Relaxed structures from a DFT study of a Ga dangling bond (backed by two As and one O) near the interface of Al2O3 on cation-terminated In0.5Ga0.5As(001)

They can include metastable forms and reference structures, such as a clean host or a free molecule. Learned potentials proposed many of the starting structures, and made any amorphous part.

A reaction's end (Al58As48FGa28H3In28O99), relaxed in HSE06:
265
Lattice="11.849 0 0 0 11.7451 0 0.4268 0.5867 31.418" pbc="T T T"
In 6.475 5.599 0.017
In 0.454 0.123 0.065
Ga 9.075 3.129 0.113
O 7.901 10.594 0.113
Ga 2.576 3.636 0.328
In 11.434 6.55 0.263
In 6.117 0.053 0.456
H 3.517 1.041 0.525
Ga 8.971 9.26 0.826
Ga 2.95 9.171 0.87
As 4.426 4.778 1.647
As 7.652 1.775 1.675
As 10.251 4.699 1.686
As 1.692 1.726 1.793
As 7.535 7.442 1.751
As 1.556 7.464 1.821
As 10.564 10.758 1.884
As 4.504 10.538 2.089
In 5.971 3.233 3.131
Ga 9.04 0.354 3.225
In 0.043 3.233 3.164
Ga 3.101 6.126 3.262
Ga 8.895 6.075 3.259
In 0.1 9.1 3.317
Ga 3.046 0.327 3.377
In 6.045 8.89 3.36
As 7.663 10.528 4.648
As 4.475 1.781 4.737
As 10.334 1.814 4.734
As 1.693 4.638 4.668
As 7.546 4.628 4.726
As 10.319 7.57 4.691
As 4.362 7.575 4.816
As 1.696 10.55 4.788
In 6.059 0.233 6.146
In 0.104 6.131 6.147
In 11.915 0.297 6.184
Ga 3.055 3.209 6.179
Ga 8.952 3.223 6.205
In 6.001 6.106 6.226
Ga 8.987 9.073 6.156
Ga 3.046 9.1 6.253
As 1.684 1.75 7.649
As 10.348 4.683 7.643
As 7.604 7.626 7.64
As 10.336 10.543 7.638
As 7.608 1.722 7.656
As 4.401 4.652 7.678
As 1.665 7.606 7.662
As 4.446 10.563 7.664
Ga 3.057 0.282 9.109
Ga 8.981 0.259 9.116
In 6.016 3.194 9.129
In 11.931 3.209 9.123
Ga 3.043 6.14 9.112
Ga 8.985 6.161 9.094
In 6.013 9.077 9.135
In 11.913 9.078 9.119
As 4.414 1.741 10.592
As 10.351 1.722 10.592
As 1.66 4.708 10.581
As 7.619 4.7 10.565
As 4.425 7.578 10.586
As 10.344 7.593 10.597
As 7.614 10.543 10.591
As 1.663 10.561 10.561
In 6.052 0.306 12.049
Ga 3.034 3.237 12.01
Ga 8.993 3.237 12.021
Ga 8.963 9.049 12.044
Ga 3.009 9.051 11.981
In 11.941 0.262 12.087
In 6.049 6.149 12.085
In 11.942 6.154 12.104
As 4.4 10.514 13.373
As 1.655 1.828 13.497
As 7.629 1.822 13.502
As 4.419 4.665 13.496
As 10.32 10.497 13.509
As 10.363 4.652 13.556
As 7.649 7.597 13.588
As 1.667 7.66 13.563
Ga 3.077 0.284 14.764
Ga 8.995 0.305 14.899
Ga 3.059 6.135 14.94
In 5.991 9.15 14.905
In 5.972 3.209 15.014
In 11.936 3.234 15.11
Ga 9.022 6.078 15.071
In 11.814 9.014 15.074
As 1.605 10.721 16.226
As 4.512 1.487 16.34
As 7.464 10.773 16.314
As 4.505 7.578 16.385
As 10.373 1.607 16.497
As 7.641 4.561 16.529
As 1.771 4.723 16.492
As 10.394 7.45 16.68
Ga 2.905 9.069 17.416
Ga 8.769 9.12 17.502
Ga 3.08 2.927 17.636
In 6.42 6.462 17.8
In 0.421 0.517 18.021
Ga 8.871 2.837 18.008
O 1.535 8.018 18.159
In 6.099 0.405 18.279
In 0.506 6.208 18.303
O 7.387 8.175 18.388
O 1.628 2.144 18.584
O 7.853 1.509 18.929
O 4.35 3.351 18.946
H 9.64 3.732 19.022
O 2.84 10.031 19.092
O 8.772 10.17 19.12
O 3.39 6.036 19.519
O 4.366 0.718 19.596
Al 1.377 8.999 19.595
O 5.753 10.272 19.667
O 0.744 4.646 19.759
Al 4.596 4.854 19.794
O 6.085 5.847 19.786
Al 7.241 9.312 19.754
O 11.533 9.362 19.844
O 11.666 11.789 19.94
Al 1.179 2.98 20.07
Al 10.216 10.659 20.129
Al 4.069 10.806 20.142
O 11.821 6.981 20.463
Al 4.406 2.264 20.574
Al 8.04 1.492 20.75
O 11.495 2.521 20.811
O 6.305 2.226 20.901
O 2.3 8.336 20.949
Al 3.127 6.828 21.001
O 9.601 0.507 21.114
O 2.63 2.95 21.082
Al 0.488 5.534 21.243
O 7.223 8.225 21.187
Al 11.04 8.36 21.333
O 4.783 4.039 21.377
Al 6.231 6.726 21.354
O 9.622 9.557 21.408
O 8.6 3.114 21.493
Al 11.45 0.866 21.629
O 3.226 10.637 21.794
Al 10.328 3.301 21.931
Al 6.746 3.702 21.91
O 7.375 11.946 21.918
O 2.15 5.676 21.992
O 4.586 6.939 21.981
O 4.341 1.214 22.165
O 10.991 4.924 22.227
O 6.963 5.452 22.35
O 1.283 0.938 22.376
Al 3.104 4.097 22.43
O 9.924 7.405 22.451
Al 8.525 8.567 22.484
O 0.373 9.062 22.518
Al 2.191 9.267 22.465
Al 6.02 1.109 22.606
Al 9.011 11.504 22.798
Al 2.908 12.125 22.806
O 10.896 11.451 23.018
O 11.041 2.322 23.229
O 6.56 2.707 23.357
Al 10.305 6.051 23.478
O 1.638 3.756 23.59
O 2.924 8.114 23.62
O 4.192 4.766 23.694
O 8.578 9.974 23.658
Al 1.076 2.071 23.776
Al 3.849 6.574 23.796
O 7.637 7.7 23.819
Al 11.838 10.233 23.807
O 8.865 1.173 23.945
Al 7.307 6.003 24.037
O 1.822 10.337 24.058
O 8.983 5.193 24.23
O 6.196 0.472 24.372
O 2.834 1.292 24.35
O 11.781 6.387 24.416
Al 7.361 1.783 24.602
Al 1.205 5.13 24.688
O 5.318 6.824 24.729
Al 10.34 1.686 24.882
Al 8.207 8.947 25.086
Al 2.434 8.985 25.081
O 12.118 1.461 25.212
Al 5.079 4.652 25.234
O 6.837 4.796 25.235
O 2.651 5.959 25.221
O 11.05 9.563 25.227
O 6.386 9.549 25.392
O 9.5 7.572 25.539
Al 8.57 4.152 25.699
Al 11.433 7.784 25.689
O 10.264 3.36 25.76
Al 6.111 11.229 25.844
Al 3.733 1.469 25.876
O 4.673 3.028 25.943
Al 5.428 8.164 25.9
O 7.869 2.53 26.061
O 1.277 8.33 26.201
O 3.757 8.769 26.202
O 9.785 0.505 26.26
O 1.03 4.344 26.266
O 4.613 11.811 26.549
O 8.625 9.703 26.683
Al 10.313 10.511 26.694
Al 0.747 1.05 26.818
O 4.553 5.375 26.89
Al 2.63 5.135 26.96
O 11.169 6.596 27.039
Al 9.406 6.662 27.043
O 12.106 11.181 27.048
O 2.411 1.437 27.102
Al 11.443 3.683 27.064
O 6.601 7.471 27.081
O 8.78 5.042 27.246
O 6.984 12.068 27.18
Al 8.502 1.28 27.349
Al 2.63 8.113 27.582
Al 4.866 3.691 27.727
O 11.589 2.091 27.854
O 1.947 6.468 27.958
Al 7.66 8.839 28.026
O 3.072 3.789 28.056
Al 5.623 6.329 28.123
O 10.85 9.469 28.22
Al 5.462 12.138 28.324
O 4.897 2.106 28.429
O 6.32 4.613 28.409
Al 12.139 6.221 28.428
O 4.19 7.576 28.388
O 6.089 9.696 28.433
O 8.865 2.667 28.525
O 8.892 7.468 28.457
Al 12.232 10.444 28.611
Al 3.06 2.034 28.683
Al 8.047 4.216 28.705
O 11.77 4.511 28.661
O 1.986 9.562 28.68
O 9.27 12.055 28.804
Al 10.56 1.458 29.2
O 3.765 11.932 29.202
Al 5.215 8.563 29.419
Al 10.018 8.475 29.455
O 8.468 9.507 29.504
O 6.185 7.1 29.749
O 11.47 7.19 29.671
O 11.797 11.82 29.7
Al 3.048 10.48 29.768
Al 8.103 11.164 29.775
O 6.557 12.026 29.801
O 1.788 2.232 29.936
Al 0.629 3.577 30.022
F 4.182 4.282 30.383
O 8.308 4.726 30.44
H 4.296 1.045 30.532
O 10.897 2.701 30.561
O 4.193 9.377 30.577
O 1.363 4.77 31.087
O 4.617 1.656 31.249
O 10.456 8.771 31.186
O 2.202 10.833 31.267

A reaction's end (Al58As48FGa28H3In28O99), relaxed in HSE06:
265
Lattice="11.849 0 0 0 11.7451 0 0.4268 0.5867 31.418" pbc="T T T"
In 6.485 5.627 0.006
In 0.479 0.092 0.051
Ga 9.035 3.103 0.097
O 7.822 10.545 0.12
In 11.401 6.574 0.292
In 6.091 0.013 0.447
Ga 2.54 3.297 0.381
Ga 2.901 9.132 0.809
Ga 8.931 9.238 0.832
As 4.384 4.656 1.507
As 7.609 1.762 1.66
As 10.22 4.677 1.666
As 7.493 7.431 1.758
As 1.519 7.462 1.825
As 1.597 1.609 1.903
As 10.528 10.742 1.864
As 4.399 10.586 2.009
In 5.916 3.213 3.1
Ga 9.001 0.324 3.216
In 11.828 3.194 3.164
Ga 3.062 6.039 3.159
Ga 8.86 6.042 3.249
In 5.971 8.934 3.294
In 0.06 9.098 3.319
Ga 2.996 0.301 3.418
As 1.66 4.606 4.635
As 7.614 10.507 4.63
As 4.449 1.762 4.737
As 10.271 1.791 4.738
As 7.499 4.598 4.704
As 4.314 7.537 4.719
As 10.283 7.546 4.676
As 1.662 10.512 4.81
In 6.028 0.214 6.147
In 11.929 6.106 6.121
Ga 8.945 9.048 6.137
In 11.876 0.284 6.179
Ga 3.023 3.194 6.164
Ga 8.898 3.199 6.202
In 5.96 6.11 6.176
Ga 3.013 9.035 6.227
As 1.654 1.735 7.637
As 10.316 4.662 7.621
As 7.565 7.604 7.622
As 4.411 10.521 7.638
As 10.296 10.521 7.623
As 7.569 1.701 7.663
As 4.374 4.65 7.651
As 1.633 7.57 7.655
Ga 8.953 0.24 9.112
Ga 3.029 0.255 9.086
In 5.979 3.191 9.117
In 11.901 3.195 9.112
Ga 3.018 6.117 9.107
Ga 8.958 6.142 9.075
In 5.985 9.06 9.125
In 11.885 9.062 9.101
As 1.637 10.543 10.548
As 4.386 1.722 10.573
As 10.327 1.706 10.584
As 1.635 4.689 10.575
As 7.595 4.686 10.555
As 4.4 7.561 10.579
As 10.319 7.575 10.582
As 7.588 10.524 10.585
In 6.03 0.299 12.037
Ga 3.012 3.218 12.002
Ga 8.972 3.225 12.013
Ga 2.989 9.038 11.974
Ga 8.945 9.034 12.036
In 11.923 0.25 12.079
In 6.031 6.138 12.079
In 11.921 6.143 12.095
As 4.381 10.506 13.367
As 1.637 1.815 13.494
As 7.61 1.811 13.497
As 4.402 4.649 13.488
As 10.302 10.485 13.501
As 10.345 4.64 13.55
As 1.649 7.648 13.557
As 7.633 7.585 13.583
Ga 3.064 0.277 14.764
Ga 8.982 0.296 14.895
Ga 3.047 6.124 14.934
In 5.981 9.149 14.898
In 5.959 3.201 15.013
In 11.923 3.227 15.106
Ga 9.008 6.07 15.069
In 11.801 9.008 15.069
As 1.592 10.716 16.226
As 4.501 1.479 16.344
As 7.452 10.769 16.315
As 4.499 7.571 16.375
As 10.363 1.598 16.496
As 7.628 4.556 16.53
As 1.761 4.716 16.491
As 10.383 7.446 16.677
Ga 2.906 9.067 17.408
Ga 8.764 9.121 17.503
Ga 3.076 2.925 17.642
In 6.416 6.466 17.799
In 0.418 0.519 18.023
Ga 8.867 2.835 18.007
O 1.536 8.016 18.154
In 6.097 0.409 18.288
In 0.497 6.209 18.3
O 7.383 8.178 18.395
O 1.625 2.143 18.594
O 7.853 1.509 18.935
O 4.347 3.349 18.951
H 9.633 3.735 19.018
O 2.847 10.034 19.086
O 8.775 10.174 19.121
O 3.397 6.037 19.513
O 4.367 0.722 19.61
Al 1.381 9.006 19.584
O 5.757 10.277 19.676
O 0.739 4.644 19.758
Al 4.6 4.852 19.795
O 6.088 5.848 19.787
Al 7.246 9.317 19.76
O 11.538 9.365 19.838
O 11.681 11.79 19.951
Al 1.178 2.981 20.079
Al 10.221 10.662 20.132
Al 4.069 10.809 20.147
O 11.815 6.979 20.457
Al 4.404 2.267 20.589
Al 8.049 1.495 20.756
O 11.502 2.521 20.837
O 6.308 2.227 20.907
O 2.299 8.34 20.939
Al 3.128 6.831 20.991
O 9.611 0.506 21.117
O 2.628 2.96 21.093
Al 0.487 5.535 21.24
O 7.232 8.228 21.194
Al 11.046 8.36 21.329
O 4.787 4.042 21.379
Al 6.234 6.732 21.352
O 9.63 9.549 21.402
O 8.611 3.114 21.504
Al 11.471 0.864 21.637
O 3.229 10.646 21.797
Al 6.752 3.707 21.91
O 7.387 11.958 21.93
Al 10.338 3.299 21.963
O 2.149 5.682 21.981
O 4.587 6.96 21.973
O 4.338 1.221 22.187
O 11.002 4.927 22.238
O 6.973 5.46 22.346
O 1.293 0.95 22.407
Al 3.098 4.111 22.435
Al 2.191 9.275 22.449
O 9.943 7.409 22.468
Al 8.541 8.569 22.489
O 0.378 9.069 22.513
Al 6.023 1.118 22.612
Al 9.024 11.518 22.809
Al 2.912 12.124 22.846
O 10.909 11.458 23.017
O 11.061 2.34 23.272
O 6.57 2.718 23.358
Al 10.334 6.055 23.494
O 1.656 3.77 23.628
O 2.904 8.118 23.611
O 4.185 4.81 23.676
O 8.602 9.978 23.659
Al 1.091 2.08 23.817
Al 3.851 6.604 23.785
O 7.653 7.705 23.83
Al 11.848 10.241 23.8
O 8.898 1.183 23.956
Al 7.347 6.002 24.026
O 1.831 10.357 24.043
O 9.004 5.191 24.234
O 6.222 0.481 24.367
O 2.831 1.296 24.395
O 11.807 6.38 24.442
Al 7.387 1.79 24.588
Al 1.233 5.129 24.743
O 5.304 6.85 24.735
Al 10.363 1.707 24.926
Al 2.439 9.011 25.064
Al 8.22 8.96 25.09
Al 5.074 4.719 25.213
O 6.839 4.821 25.23
O 11.091 9.578 25.237
O 12.145 1.514 25.281
O 2.673 5.969 25.274
O 6.406 9.573 25.392
O 9.536 7.577 25.538
Al 8.575 4.162 25.712
Al 11.452 7.792 25.699
O 10.277 3.39 25.795
Al 6.112 11.253 25.843
Al 3.715 1.512 25.939
O 4.627 3.097 25.923
Al 5.439 8.194 25.897
O 7.873 2.543 26.045
O 1.308 8.322 26.203
O 3.772 8.834 26.165
O 9.791 0.521 26.282
O 1.074 4.356 26.342
O 4.616 11.838 26.538
O 8.661 9.711 26.678
Al 10.343 10.534 26.693
Al 0.821 1.103 26.89
O 4.589 5.41 26.882
Al 2.677 5.14 27.017
Al 9.427 6.673 27.045
Al 11.456 3.681 27.101
O 11.197 6.597 27.053
O 6.65 7.498 27.053
O 12.148 11.224 27.067
O 2.46 1.565 27.212
O 8.755 5.073 27.249
O 6.994 12.062 27.187
Al 8.489 1.304 27.365
Al 2.658 8.167 27.548
Al 4.9 3.71 27.67
O 11.563 2.091 27.889
Al 7.699 8.855 28.019
Al 5.668 6.365 28.089
O 2.002 6.492 28.064
O 3.183 3.897 28.235
O 10.89 9.459 28.194
O 4.249 7.634 28.293
Al 5.461 12.167 28.324
O 5.015 2.141 28.366
O 8.772 2.692 28.514
O 6.294 4.65 28.462
Al 12.147 6.221 28.451
O 8.921 7.477 28.461
O 6.144 9.719 28.454
O 2.035 9.58 28.647
Al 0.419 10.432 28.604
Al 8.027 4.243 28.708
O 11.763 4.518 28.697
O 9.243 12.077 28.826
Al 3.198 2.068 28.942
Al 10.598 1.375 29.233
O 3.8 11.965 29.171
Al 10.046 8.491 29.449
Al 5.237 8.584 29.405
O 8.514 9.528 29.49
H 2.862 6.407 29.591
O 6.201 7.122 29.726
O 11.506 7.212 29.686
Al 3.092 10.53 29.733
O 11.751 11.74 29.73
Al 8.072 11.165 29.766
O 6.541 12.07 29.817
O 1.633 2.105 29.901
Al 0.568 3.5 30.032
H 4.862 3.148 30.42
O 8.29 4.743 30.443
F 3.215 6.466 30.469
O 10.826 2.66 30.562
O 3.994 2.803 30.638
O 4.218 9.406 30.55
O 1.382 4.561 31.143
O 10.427 8.755 31.197
O 2.165 10.784 31.205
